trigonal In<sub>2</sub>Cd<sub>2</sub>O<sub>5</sub> in P-3m1, no. 164, two-dimensional (2D) nanosheet, layer count 2 | PBE+D3(BJ) | calculated minimum direct energy gap: 0.781 eV